{"formula": "bare In0.5Ga0.5As(110)", "case": "recoil ejection of In from the surface, kick along the outward normal to the In atom, which has 3 In-As bonds to the surface and lies 0.71 Å below the highest atom, 1.46 nm² cell at 0 K, one trajectory after a recoil of 6.059 eV", "xc": "r2SCAN molecular dynamics", "local magnetic moment in the atomic spheres of the In at 16.68 fs [μB]": 0.00, "local magnetic moment in the atomic spheres of the In at 35.16 fs [μB]": 0.00, "local magnetic moment in the atomic spheres of the In at 52.34 fs [μB]": 0.05, "local magnetic moment in the atomic spheres of the In at 74.9 fs [μB]": 0.01, "local magnetic moment in the atomic spheres of the In at 98.77 fs [μB]": 0.01, "local magnetic moment in the atomic spheres of the In at 119.97 fs [μB]": 0.01}